First-principles data

| Compound | Symmetry | System | Method | Result | expt. |
|---|---|---|---|---|---|
| Rb3ZnCl5 (rubidium zinc chloride) | Fm-3m | - | r2SCAN+rVV10 | D_calc 2.54 g/cm³; ΔE vs. competing phases 81 meV atom⁻¹; cohesive energy per atom 3.18 eV/atom | - |
| Li2TlLaO4 | I-42m | - | DFT-r2SCAN | D_calc 6.72 g/cm³ | - |
| LiNiCrF6 | R3 | - | DFT-r2SCAN | D_calc 3.89 g/cm³; cohesive energy per atom 4.49 eV/atom | - |
| CsIO4 | I41/a | - | DFT-r2SCAN | D_calc 4.13 g/cm³; ΔE vs. competing phases 104 meV atom⁻¹; cohesive energy per atom 2.97 eV/atom | CsIO4 (H0_4, Pnma): density = 4.259 g/cm³ |
| AgVO3 | Cmmm | - | DFT-PBE | D_calc 1.19 g/cm³; ΔE vs. competing phases 43 meV atom⁻¹; cohesive energy per atom 5.11 eV/atom | AgVO3 (orthorhombic): density = 5200 kg/m³ |
| Mg3NiAs2 (magnesium nickel arsenide) | R3m | NSP calculation | DFT-r2SCAN | D_calc 4.20 g/cm³; cohesive energy per atom 3.03 eV/atom; Fermi-level density of states 0.15 per eV per atom | - |
| LaTiSe3 (lanthanum titanium selenide) | Cmcm | - | DFT-r2SCAN | D_calc 5.89 g/cm³; ΔE vs. competing phases 15 meV atom⁻¹; cohesive energy per atom 5.08 eV/atom | - |
| beta-Mg2P2O7 | C2/m | - | DFT-PBE | D_calc 3.04 g/cm³; ΔE vs. competing phases 8 meV atom⁻¹; cohesive energy per atom 5.41 eV/atom | Mg2P2O7 (monoclinic, P21/c): density = 3.058 g/cm³ |
| TlInSi2Se6 | I4/mcm | - | r2SCAN+rVV10 | D_calc 4.79 g/cm³; ΔE vs. competing phases 47 meV atom⁻¹; cohesive energy per atom 3.62 eV/atom | - |
| TlBiF6 (thallium bismuth fluoride) | R-3 | - | DFT-PBE | D_calc 5.75 g/cm³; ΔE vs. competing phases 157 meV atom⁻¹; cohesive energy per atom 3.37 eV/atom | - |
| TiNiGe (titanium nickel germanide) | P63mc | - | DFT-r2SCAN | D_calc 6.84 g/cm³; ΔE vs. competing phases 42 meV atom⁻¹; cohesive energy per atom 5.11 eV/atom | TiNiGe (NiTiSi type, Pnma): density = 7.11 g/cm³ (293 K, X-ray density, X-ray diffraction) |
| Ta2NiC (tantalum nickel carbide) | P63/mmc | - | DFT-r2SCAN | D_calc 13.55 g/cm³; ΔE vs. competing phases 203 meV atom⁻¹; cohesive energy per atom 7.43 eV/atom; Fermi-level density of states 0.30 per eV per atom | - |